DFT results

| Compound | Space group | System | Functional | Remark | Result |
|---|---|---|---|---|---|
| Co₅Cu₂ | Immm | (1 0 0) surface plane, t_film = 3.7 Å | DFT-r2SCAN | - | near-Fermi-level density of states (DOS, window half-width ≈ 0.2 eV) 0.744 states/eV per atom; spin polarization near the Fermi level -71.45 %; max. atomic spin moment m_s 2.080 μ_B |
| BeZn₃Te₄ | I4̄2m | - | r2SCAN+D3(BJ) | - | V/N 26.5 Å^3/atom |
| Cu2Al3 | P-3m1 | Zn substituting for Al (6-fold site), 1 in 18 | r2SCAN+SOC | - | near-Fermi-level density of states (DOS, window half-width ≈ 0.4 eV) 0.231 states/eV per atom |
| CsRbAuP | Ama2 | - | DFT-r2SCAN | - | theoretical band gap 1.19 eV |
| RaCa2As2 | P-3m1 | (11-20) surface, 12.2 Å film | r2SCAN+SOC | doubtful: it includes the strain energy of another functional's geometry | surface formation energy 0.74 J/m^2 |
| HfTiNiSi₃ | Pm | - | OFR2 | - | near-Fermi-level density of states (DOS, window half-width ≈ 0.4 eV) 0.667 states/eV per atom |
| SrInAlS₄ | P4/nbm | - | DFT-HSE06 | - | bulk modulus B 35 GPa |
| Nb4ZnSnC2 | P-6m2 | Cd substituting for Zn, 1 in 4 | DFT-r2SCAN | - | near-Fermi-level density of states (DOS, window half-width ≈ 0.4 eV) 0.472 states/eV per atom |
| Mg3Y3PdGa2 | P31m | La substituting for Y, 1 in 9 | DFT (LDA) | doubtful: it includes the strain energy of another functional's geometry | substitutional energy 0.39 eV |
| Au₂AgZn | - | thin (110)-oriented layer, slab thickness of about 10 Å | DFT-r2SCAN | doubtful | electron work function 4.55 eV |
| Ga₅AlN₃Sb₃ | Cm | Al_Sb[0] (site 2 of 2), 36-atom supercell, referenced to the pure elements | DFT-HSE06 | - | E_form 1.64 eV |
| Ga₅P₂As₂Sb | C2 | - | DFT-r2SCAN | - | lowest optical-branch frequency at the BZ center (negative for an imaginary mode) 90.07 1/cm |